{"compound": "Ca4Nb2O9", "space_group": "P-1", "method": "r²SCAN shifted to the HSE06 gap", "principal refractive index at 589 nm (38° from b)": 2.06, "589 nm refractive index along an indicatrix axis inclined at 13° to a": 2.08, "589 nm refractive index for polarization 9° off the c-axis": 2.10}
{"compound": "C₁₁H₁₆O₃", "space_group": "#20", "method": "r²SCAN+rVV10 shifted to the HSE06 gap", "refractive index at 589 nm for light polarized along a": 1.68, "refractive index n_b at 589 nm": 1.62, "refractive index n in the crystallographic c direction at λ = 589 nm": 1.61}